Computed values

r2SCAN ΔSCF on r2SCAN+rVV10 geometries run on H/Ge(111) (1 ML, one H on each top Ge), Mo atom (in ClMoO2; bonded to 2 O and Cl, and to Ge of the surface) of the adsorbed product of the step Ge-H* + MoO2Cl2 → Ge-MoO2Cl* + HCl, coverage 0.80 per nm² (remark: not checked against measurements; the product may have lower forms; less sure for a transition metal in a compound) finished: initial-state effect on the Mo 3d5/2 XPS shift from Mo bound to 2 O and 2 Cl in the free MoO2Cl2 molecule = -1.33 eV
r2SCAN ΔSCF on r2SCAN+rVV10 geometries run on F-terminated monoclinic HfO2(001) (7.6 bridging F/nm²), Mo atom (bonded to 6 F, and to O of the surface) of intact adsorbed MoF6, coverage 0.95 per nm² (remark: not checked against measurements; one of several forms of this termination; the surface is metastable, as it has a lower form; partly dissociated, with a bond stretched by over 18%; at best metastable, as a reacted form is lower; less sure for a transition metal in a compound) finished: initial-state Mo 3d5/2 chemical shift referenced to Mo bonded to 6 F atoms in the free MoF6 molecule = -0.14 eV